Computed values

rev-vdW-DF2 gives SiF4 adsorbed on (112)-oriented, Si-terminated tetragonal MoSi2 after prior adsorption of 14.5 F atoms/nm² (1.24 nm² of surface per periodic cell) (remark: the surface itself rearranges; the layer rearranges into a lower form than its reference; the layer has a lower arrangement that the search missed; may include a further rebuilding of the surface) a maximum F-Si bond length within the adsorbate of 1.59 Å.
transition-state theory on rev-vdW-DF2//r²SCAN+rVV10 gives the reaction HfCp(OMe)3 → C8H13HfO3* + H* (by C-H scission; HfCp(OMe)3 = (cyclopentadienyl)trimethoxohafnium) on Mo(110) (clean surface) (surface cell area 1.12 nm², p = 10 Pa) (remark: this method missed its lab check on sticking probabilities) an Arrhenius Ea of the reaction from the adsorbed state at 250 °C of 0.18 eV, a log10 of the surface reaction rate constant relative to the adsorbed state, k in s⁻¹, T = 250 °C of 10.7, a base-10 logarithm of the reverse rate coefficient in s⁻¹ at 250 °C of 5.5 and a log10 of the probability of reaction per gas-surface collision at 250 °C of 0.0.
r²SCAN+rVV10 gives a shorted MIM capacitor with a wurtzite Al0.86Sc0.14N(0001) dielectric and Pt(111) electrodes (8 cation planes thick, ordered alloy with zigzag chains of the rarer cation, fcc Pt strained to fit the film, abrupt single-domain model, at the interface that the polarization points away from) (remark: not checked against measurements) a distance between the film's outermost cation plane and the first electrode plane of 2.60 Å, a buckling of the first electrode layer of 0.44 Å, a Bader charge summed over the near half of the electrode, per interface area of 0.97 e/nm², an average Bader charge of the film's outermost N atoms of -1.89 e and a greatest out-of-plane protrusion of the film's N atoms past its interfacial cation layer of 0.53 Å.
RPBE predicts that P at the Mo(110)/TaN(0001) coincidence interface with Ta-terminated WC-type TaN (area per solute 1.05 nm², supercell with 15:14 surface cells, rotation angle 0.4°, in-plane strains in TaN of 1.4% and -0.7%) (remark: not checked against measurements; an idealized interface, with no sites tried inside the TaN) has a segregation energy at the most stable site, relative to a substitutional site in bulk Mo (negative = favorable segregation) of -0.57 eV.
r²SCAN+rVV10 gives a Ta atom (in Cl4Ta; bonded to 4 Cl, and to 2 O of the surface) of the adsorbed product of the step O-H* + TaCl5 → O-TaCl4* + HCl on OH-terminated α-cristobalite SiO2(101) bearing 4.9 single Si–OH groups per square nanometer (areal coverage of 0.61 per square nanometer) (remark: the product may have lower forms) a length of the shortest tantalum–chlorine bond of 2.26 Å, a d_max(Ta–Cl) of 2.37 Å, a d_min(Ta_ads–O_surf) of 1.90 Å, a maximum Ta–O bond distance to the substrate of 2.34 Å and a height z (z = 0 at the top heavy atom of the adsorbate-free surface) of 1.3 Å.
PBEsol on HSE06 geometries predicts that a C-for-O substitution in monoclinic ZrO2 (P21/c) (charge +1, spin 1/2, on the O site with 3 Zr at a mean 2.09 Å, about C1 symmetry, nucleus: O with 1 C at 1.38 Å and 3 Zr at 2.13 to 2.80 Å, 1.38 Å from the atom with the most spin) (remark: this charge is never the stable one) has a ¹⁷O hyperfine coupling (Axx + Ayy + Azz)/3 of -6.25 MHz, a ¹⁷O anisotropic HFCC A_aniso (A∥ = A_iso + 2A_aniso) of -20.3 MHz, a ¹⁷O quadrupole coupling constant of -6.78 MHz and an integrated spin magnetization in the atom's Voronoi volume of 0.126 electrons.
PBEsol on r²SCAN geometries predicts that an extra Mo atom in amorphous Zr41Si11N48 (relaxed from the largest voids, mean over sites) (remark: not checked against measurements; a learned potential made the glass; the glass settled further at some sites) has a solution energy relative to bulk Mo of 0.78 eV.
r2SCAN gives lithium interstitial in amorphous AlN (charge state +1, averaged over cells) (remark: not checked against measurements; a learned potential made the glass) a barrier for 10 Å migration out of its deepest site of 1.99 eV.
r2SCAN gives a Cr-for-Ni substitution in NiSi (Pnma) (remark: not checked against measurements; it's magnetic in only some functionals) a defect formation energy relative to the lowest-energy Cr site at the Ni-rich limit where a native defect becomes spontaneous of 0.92 eV, a defect formation energy relative to the lowest-energy Cr site at the Si-rich limit where a native defect becomes spontaneous of 0.00 eV and a formation energy above that of the most favorable Cr site, for chemical potentials at the middle of their allowed range of 0.00 eV.
r²SCAN on r²SCAN+rVV10 geometries predicts that a C atom (bonded to O, and to 2 Si and Ti of the surface) of intact adsorbed CO on bare C54-TiSi2(001) (coverage 0.64 per nm²) (remark: the thin slab distorts; the surface is metastable, as it has a lower form) has an initial-state Bader charge of C (no core hole) of -0.81 e, a q_Bader(C) with the core hole (hole charge included) of -1.14 e and a screening electrons gained by the adsorbate with the core hole (Bader count, which overstates charge transfer) of 0.89.
r²SCAN+rVV10 gives a 3-layer stack of GaSe in AbbA BaaB AbbA stacking (sites lettered from the bottom, anions in capitals) (remark: not checked against measurements) an interlayer binding energy per interface of 14.98 meV/Å², a ΔV (top vacuum − bottom vacuum) of 0.0 mV and a perpendicular 2D polarization P⊥ (positive from bottom to top) of 0.000 pC/m.
r2SCAN gives an O atom (bonded to 2 In and 1 Ga; 3.46 Å from the defect) at an O vacancy (charge +2; the missing O was bonded to 4 In; nearest metals In at 2.0 Å, In at 2.2 Å, In at 2.5 Å, Ga at 3.2 Å and In at 3.5 Å) in amorphous In-Ga oxide (In:Ga = 1:2) (remark: such values missed their lab check; a learned potential made the glass; includes a lasting rearrangement of the glass; the sign means little, as η is near 1) a ¹⁷O quadrupole coupling C_Q (eQV_zz/h) of 6.20 MHz and a quadrupolar asymmetry parameter ηQ of 0.92.
r²SCAN + transition-state theory gives oxygen vacancy in amorphous In–Ga–O (In:Ga = 1:1) (mean across sites) (remark: a learned potential made the glass; not checked against measurements) a log10 of the vacancy jump rate in Hz at 100 °C, lowest-barrier jump, charge state +2 of 3.8, a log10 of the vacancy jump rate in Hz at 250 °C, lowest-barrier jump, charge state +2 of 6.5 and a log10 of the vacancy jump rate in Hz at 400 °C, lowest-barrier jump, charge state +2 of 8.0.
HSE06 on r²SCAN geometries predicts that an In atom (neighbours O at 2.10, 2.10, 2.23, 2.24, 2.40 and 2.44 Å; nearest metal Ga at 3.07 Å; 3.75 Å from the defect) at an O vacancy (charge +1; the missing O was bonded to 1 In and 3 Ga; nearest metals Ga at 1.6 Å, Ga at 1.8 Å, Ga at 2.3 Å, In at 2.4 Å and Ga at 3.2 Å) in non-crystalline In–Ga–Zn oxide with [In]:[Ga]:[Zn] = 1:3:2 (remark: not checked against measurements; a learned potential made the glass; this method's Ga and In couplings were 30 to 70% too small in two measured radicals; the isotropic part lacks core polarization; this form is never the stable one in HSE06) has a ¹¹⁵In Fermi contact hyperfine coupling of 52.4 MHz, a ¹¹⁵In hyperfine interaction along the principal axis of weakest coupling of 51.5 MHz, a principal hyperfine parameter Aii of ¹¹⁵In (second largest in magnitude) of 51.6 MHz and a ¹¹⁵In HFCC (largest-magnitude principal component) of 54.2 MHz.
rev-vdW-DF2 gives bond scission in adsorbed cyclo[CH2CH2CHCHCH] yielding CpH(ads) and H(ads) on NiAl(110) with a terminating layer of Al and Ni a C–H distance in the transition state, breaking bond of 1.64 Å, a magnitude of the TS imaginary frequency with the slab atoms held fixed of 571 cm-1, a net adsorbate charge at the transition state from Bader analysis of -0.37 e and a zero-point energy correction to the forward activation energy of -0.16 eV.
TASK gives a Ge DB backed by three Ge atoms near the Ge(111)/GeO2 interface (depth in Ge = 1.0 Å, relative to interface 1) (remark: one site in one model; one charge is only metastable; the same calculation in HSE06 failed its lab check on Si and SiC) a thermodynamic charge-state transition energy (+1/0) from the top of the germanium valence band of -0.50 eV.
r2SCAN gives a F interstitial in IrO2 (P42/mnm) (most favorable position, F surrounded by 2 Ir and 6 O atoms) a F LVM energy (lowest of 3 modes, fixed host) of 38 meV, a second-lowest of the three local vibrational mode energies of F (host atoms fixed) of 52 meV and an energy of the highest of the three local vibrational modes of F in a frozen host lattice of 71 meV.
PBEsol gives layered hexagonal phase of AlN containing magnesium at 4.17% and zirconium at 4.17% of the cation sites, constrained to stay flat (zero pressure, one Al44Mg2Zr2N48 SQS) (remark: not checked against measurements) a unit-cell dimension a of 3.332 Å and a c lattice parameter of 4.181 Å.
rev-vdW-DF2//r²SCAN+rVV10 gives the reaction TaCl5 → TaCl4* + Cl* at a full inhibitor layer of aniline (bound by aniline → C6H6N* + ½ H2; 1.9 per nm²) on Ru(0001) (clean surface) (cell footprint 1.57 nm²) (remark: not checked against measurements; the inhibitors move aside, over an unknown barrier) an energy of the adsorbed products relative to the separated reactants of -2.46 eV.
r2SCAN predicts that an O vacancy in amorphous In-Zn oxide (In:Zn = 1:2) (mean over sites, Fermi level at the conduction band minimum, against ½O2) (remark: a learned potential made the glass; not checked against measurements; some of its traps are shallow in r2SCAN, and may ionise in a larger cell) has a formation energy at charge 0 of 3.37 eV.
r²SCAN-D4/SMD//B3LYP-D4 gives Sc-N bond breaking by HF2⁻(aq) in ScN modeled as a Sc(OH)2(H2O)-NHSc(OH)2(H2O) cluster (3 additional explicit waters, etchant concentration 1 mol/L, via initial coordination of the entering group to the metal) (remark: this method missed its lab check; includes the metal's uptake of water; the metal may hold too few waters; forms with a further bridge, which can be much lower, were left out) a Gibbs free energy of the product complex relative to the separated reactants at 25 °C of -163.2 kJ/mol.
B2GP-PLYP-D3(BJ)//ωB97X-D3(BJ) gives the gas-phase ion-pair formation e⁻ + InO(OH) → InO⁺ (as loosely held pieces) + OH⁻ + e⁻ (remark: not checked against measurements) a thermochemical reaction threshold ΔE(0 K) of 10.16 eV.
r²SCAN + T-matrix and Boltzmann transport gives a Sn-for-B substitution in zinc-blende BN (1×10²⁰ cm⁻³ of defects in the +1 charge state, neglecting phonon-carrier scattering) (remark: this method missed its lab check on dopants that give free carriers; the defect's scattering is probably a little low) an average inverse phonon lifetime due to defects at 3 THz of 3.8 ns⁻¹, an average inverse phonon lifetime due to defects at 4 THz of 29 ns⁻¹, an average inverse phonon lifetime due to defects at 6 THz of 730 ns⁻¹, an average inverse phonon lifetime due to defects at 8 THz of 98 ns⁻¹, an average inverse phonon lifetime due to defects at 12 THz of 73 ns⁻¹ and an average inverse phonon lifetime due to defects at 16 THz of 100 ns⁻¹.
scalar-relativistic CCSD(T) gives an isolated pair of neutral Ca and Hf atoms (lowest electronic state found, relative to the separate atoms) (remark: not checked against measurements; lacks spin-orbit coupling, which matters here) an interaction potential at an internuclear distance of 1 Å of 142.1 eV, an interaction potential at an internuclear distance of 1.1 Å of 93.44 eV, an interaction potential at an internuclear distance of 1.2 Å of 62.27 eV, an interaction potential at an internuclear distance of 1.3 Å of 42.16 eV, an interaction potential at an internuclear distance of 1.4 Å of 28.78 eV and an interaction potential at an internuclear distance of 1.5 Å of 19.78 eV.